First-principles data

2H-MoSe2 (P63/mmc) with Tc on 4.17% of the Mo sites (6.7×10²⁰ cm⁻³), bulk layered crystal, periodic array of neutral dopants, at the undoped r2SCAN+rVV10 lattice, site symmetry mm2, no spin-orbit coupling; LAK on r2SCAN+rVV10 geometries (remark: not checked against measurements; another form is close in energy, and other methods may prefer it); Tc character of the CBM 7.4 %; energy of the minority-spin conduction band edge relative to the majority-spin edge -0.052 eV